Calculated properties

the (221) AuPdNb$_{6}$ surface (Pm$\bar{3}$) was studied in r2SCAN meta-GGA, where its surface formation energy equals 2.43 J/m2.
the (211) Tl$_{2}$Be$_{15}$Ge$_{15}$P$_{32}$ surface (P$\bar{4}$) was studied in r2SCAN meta-GGA (remark: may be polar), where its surface formation energy equals 1.13 J/m2.